Computed values

When the BiInO<sub>3</sub> (100) (Pna2<sub>1</sub>)/CaMg<sub>2</sub>N<sub>2</sub> (10-11) (P-3m1) heterojunction is calculated with r2SCAN+rVV10 with HSE06 band edges, the valence-band edge of BiInO<sub>3</sub> above that of CaMg<sub>2</sub>N<sub>2</sub> is -1.11 eV and the conduction-band edge of BiInO<sub>3</sub> above that of CaMg<sub>2</sub>N<sub>2</sub> is -0.581 eV. When the Li<sub>3</sub>Sb (110) (Fm-3m)/AlInP<sub>2</sub> (112) (P-4m2) [zincblende (110)] heterojunction is calculated with r2SCAN+rVV10 with HSE06 band edges, the valence-band edge of Li<sub>3</sub>Sb above that of AlInP<sub>2</sub> is 1.31 eV and the conduction-band edge of Li<sub>3</sub>Sb above that of AlInP<sub>2</sub> is 0.150 eV. We ran r2SCAN+rVV10 with HSE06 band edges on the MoSe<sub>2</sub> (0001) (P6<sub>3</sub>/mmc)/AgScO<sub>2</sub> (0001) (R-3m) heterojunction and found that its valence-band edge of MoSe<sub>2</sub> above that of AgScO<sub>2</sub> is -0.365 eV and its conduction-band edge of MoSe<sub>2</sub> above that of AgScO<sub>2</sub> is -2.49 eV. When P43212 ZnP2(001) on Fm-3m BaS(100) is calculated with r2SCAN+rVV10 with HSE06 band edges, the valence-band edge of ZnP<sub>2</sub> above that of BaS is 0.891 eV and the conduction-band edge of ZnP<sub>2</sub> above that of BaS is -0.0497 eV.